Calculated properties

Within HSE06, S$_{\mathrm{Te}}$ (site 1 of 5) in Cd$_5$MgSeTe$_5$ in Pm (1-in-10 replacement) is found to have a substitution energy of -0.2 eV.